compound  symmetry  case  method  remark  result  measured
Sb$_4$GaNAs$_4$  I$\bar{4}$  constrained to the In$_4$GaNAs$_4$ lattice  MVS  -  density of states within about 0.2 eV of the Fermi level 0.311 states/eV per atom  -
TiGeO$_4$  I$\bar{4}$m2  -  PET-OMAD-S+D3(BJ) (machine-learned potential)  -  mean lattice thermal conductivity at 300 K 18.62 W/(m K); lattice thermal conductivity across the c axis at 300 K 21.33 W/(m K); lattice thermal conductivity along the c axis at 300 K 13.20 W/(m K); mean lattice thermal conductivity at 300 K with a single isotope of each element 18.91 W/(m K)  -
CdSnGeZnO4  Pm  +1.5% shear strain between [010] and [001]  r2SCAN  -  calculated band gap 1.06 eV  -
Ca2CdZnSe4  Amm2  -  PBEsol  without LO-TO splitting  highest zone-center phonon frequency 235 cm⁻¹  -
Pb3ZnSTe3  Amm2  -  PBEsol  -  volume 30.9 Å³ per atom  -
delta′-NbN  P63/mmc  +0.8% uniaxial strain along [0001]  LDA  without LO-TO splitting  highest zone-center phonon frequency 668 cm⁻¹  -
Ru$_4$Ca$_2$Sr$_2$Si$_3$Ge  I4mm  -  PET-OMAD-S (machine-learned potential)  -  formation energy -0.61 eV per atom  -
Sr2SeTe  R3m  -  PBEsol  -  volume 33.2 Å³ per atom  -
LiSb$_3$O$_4$Br$_2$  Amm2  -  SevenNet-l3i5+D3(BJ) (machine-learned potential)  -  formation energy -1.44 eV per atom  -
Cs2CdS2  Ibam  -1.6% biaxial strain in the (010) plane  r2SCAN  -  longest distance from Cs to its first shell of neighbours 4.105 Å; strain normal to the (010) plane 1.285 %  -
Si$_3$Al$_5$  Cmmm  -  LDA  -  volume 15.0 Å³ per atom  -
TlHF$_2$  R$\bar{3}$m  -  PBEsol  -  calculated smallest direct gap 4.456 eV  -
cubic sodium antimonide  -  uniaxial [001] strain of +1%  LDA  -  calculated smallest direct gap 0.574 eV  Na3Sb (hexagonal, P63/mmc): band gap = 1.1 eV (n-type photocathode)
Sn$_3$Cu$_2$La  P6/mmm  -  HSEsol  doubtful  density of states within about 0.2 eV of the Fermi level 0.362 states/eV per atom  -
CuYOS  P4/nmm  at a pressure of 5 GPa  WC  -  calculated band gap 1.77 eV  -
ZnNaAs  P$\bar{6}$m2  -  mBEEF  -  volume 22.4 Å³ per atom  -